Simulation summary

With r2SCAN, we obtain for TiGe₃O₈ (P4̄m2) (remark: doubtful: the cell and its end members may not have kept one structure) an alloy formation enthalpy from the Fd3̄m parent compounds TiO₂ and GeO₂ of -22.49 meV per atom.